gas-phase oxidative addition Rh(EtCp) + CH4 → RhH(EtCp)(CH3); transition-state theory with Eckart tunneling on PW6B95-D3(BJ)//ωB97X-D3(BJ) (remark: the same calculation in ωB97M-V missed its lab check on rates; needs a change of spin, so may be far slower; may be far slower at low pressure; a path in another spin may be far faster); log₁₀ k$_{∞}$ at 100 °C (singlet PES, k$_{∞}$ in cm³ molec⁻¹ s⁻¹) -15.3; log₁₀ k$_{∞}$ at 200 °C (singlet PES, k$_{∞}$ in cm³ molec⁻¹ s⁻¹) -14.9; log₁₀ k$_{∞}$ at 300 °C (singlet PES, k$_{∞}$ in cm³ molec⁻¹ s⁻¹) -14.6; log₁₀ k$_{∞}$ at 400 °C (singlet PES, k$_{∞}$ in cm³ molec⁻¹ s⁻¹) -14.4
a-SiO$_{2}$ (4.1 OH/nm²), band of the bend of OH bonded to Si (mixed with the Si-O stretch of OH bonded to Si; motion of the slab's own bonds; the 3rd highest in wavenumber of 3 such; 2 modes per cell) at the reacting site before the step O-H* + SiMe3(NC4H8) → O-SiMe2(NC4H8)* + CH4, 1.5 nm² per periodic cell; PBEsol (remark: not checked against measurements; one small patch, and a learned potential made the glass); infrared band strength per cell for out-of-plane polarisation 85 km/mol
amorphous HfO$_{2}$ film on amorphous Al$_{2}$O$_{3}$, O atom (bonded to 3 Al at 1.75 to 1.93 Å; 1.2 Å from the defect's centre; 3.1 Å into the amorphous Al2O3 from the interface) at an O vacancy (charge +2; 3.1 Å into the amorphous Al2O3 from the interface) in a stack; PBEsol ΔSCF on HSE06 geometries (remark: atoms' shifts narrowly missed their lab check; one small model of the interface; atoms move off their sites; the defect has rebonded away from its first site); O 1s BE shift (reference: mean peak position inside the amorphous Al$_{2}$O$_{3}$, defect absent) 1.04 eV; ΔE$_{init}$(O 1s) relative to the mean binding energy inside defect-free a-Al$_{2}$O$_{3}$ 1.01 eV; O 1s binding energy shift arising from final-state effects, relative to the average line inside the amorphous Al$_{2}$O$_{3}$ in the absence of the defect 0.03 eV
amorphous Ga-Zn oxide (Ga:Zn = 5:1), O atom (neighbours Ga at 1.83 Å (which has 4 O), Ga at 1.91 Å (4 O), Zn at 2.00 Å (5 O); 2.59 Å from the defect) at an O vacancy (charge 0; the missing O was bonded to 3 Ga; nearest metals Ga at 1.5 Å, Ga at 1.8 Å, Ga at 2.4 Å, Zn at 3.2 Å and Ga at 3.5 Å); r2SCAN (remark: not checked against measurements; a learned potential made the glass; with the core hole its sign may differ); initial-state O 1s core-level binding energy shift relative to the O average in the defect-free film 0.37 eV; initial-state O 1s core-level binding energy shift relative to the same atom in the defect-free structure 0.68 eV